Computed values

Formula	Case	Functional	Remark	Dissociation energy into the defect plus a free NH2 radical (positive if bound), charge 0 conserved [eV]	Eb(NH2) relative to the isolated NH2 radical, Eb > 0 if bound, EF = EV of Al0.25Ga0.75N [eV]	Binding energy of NH2 relative to the free radical (positive = bound), Fermi energy at the Al0.25Ga0.75N gap centre [eV]	Binding energy (positive if bound) relative to a free NH2 radical, Fermi level at the CBM of Al0.25Ga0.75N [eV]
Si dangling bond with three N back-bonds and added NH2 near the Si3N4 interface on the polar faces of Al0.25Ga0.75N	a-Si3N4/Al0.25Ga0.75N(000-1) N-face, interface 2, 1.0 Å into the a-Si3N4	r2SCAN	one site in one model; the site was built around H, so may be tight; a lower structure may be missing; not checked against measurements	4.27	1.73	3.18	4.27